Computed values

When monoclinic ScTaO₄ in C2/c, #15 is calculated with DFT-r2SCAN, the high-frequency dielectric constant is 4.89, the min ω_opt(Γ) is 106 cm^-1 and the maximum zone-center phonon frequency with LO-TO splitting is 828 cm^-1.
When tetragonal BaLa₂ZnO₅ in I4/mcm, #140 is calculated with DFT-HSE06, the high-frequency dielectric constant is 4.16, the min ω_opt(Γ) is 62 cm^-1 and the maximum zone-center phonon frequency with LO-TO splitting is 636 cm^-1.